When Ir<sub>5</sub>La<sub>2</sub>B<sub>4</sub> [No. 69] is calculated with DFT-r2SCAN, the net moment is 0.00 μB/atom.

When NdNiSn₂ [Cmcm] is calculated with DFT-r2SCAN (remark: 4f moments left out), the net moment is 0.00 μB/atom.

We ran DFT-r2SCAN on In<sub>2</sub>Ge<sub>3</sub>Te<sub>3</sub>O<sub>18</sub> [No. 150] and found that its net moment is 0.00 μB/atom.

We ran DFT-r2SCAN on HgZr<sub>3</sub> [No. 221] and found that its net moment is 0.00 μB/atom.

We ran DFT-r2SCAN on rhombohedral NdOF [No. 166] (remark: 4f moments left out) and found that its net moment is 0.00 μB/atom.

When CuNaTe [No. 194] is calculated with r2SCAN+rVV10, the net moment is 0.00 μB/atom.

When LaCoGaGe2 [I4mm] is calculated with DFT-r2SCAN, the net moment is 0.00 μB/atom.

When ZrIrCuSn [F-43m] is calculated with DFT-r2SCAN, the net moment is 0.00 μB/atom.

When LaLiNH [No. 156] is calculated with DFT-r2SCAN, the net moment is 0.00 μB/atom.

When CaIrSi3 [I4mm] is calculated with DFT-r2SCAN, the net moment is 0.00 μB/atom.

When TaO(AsO4) [P4/n] is calculated with r2SCAN+rVV10, the net moment is 0.00 μB/atom.

We ran DFT-r2SCAN on EuYAl4 [F-43m] and found that its net moment is 0.00 μB/atom.